According to WC, Au_Ru in RuB₂ (ruthenium diboride) in Pmmn, no. 59 (1 in 8) (remark: doubtful: it includes the strain energy of another functional's geometry) has a substitutional energy of 4.3 eV.